First-principles data

When (100) cleavage through a layer of substitutional Mn on Cu sites in copper [Fm-3m] (Mn coverage 3.92 atoms nm⁻² or 1 per 4 primitive 1×1 cells, no net cell charge, cleavage through a 1.79 Å interlayer gap) is calculated with RPBE on rescaled r2SCAN geometries (remark: the same calculation in r2SCAN missed its lab check), the segregation energy per Mn atom from the bulk to the relaxed fracture surface (negative for an embrittler) is 0.10 eV and the relaxed (W_sep − W_sep,pure)/W_sep,pure is 2.5 %.